First-principles data

DFT-PBE gives NbTaZr₂C₂N₂ (space group No. 6) (1/1 superlattice) a density of states within about 0.4 eV of the Fermi level of 0.312 states/eV per atom.
rSCAN gives ordered Sn₀.₂₅Ge₀.₇₅ (space group No. 31) (remark: doubtful: it includes the strain energy of another functional's geometry) a formation energy of 0.06 eV per atom.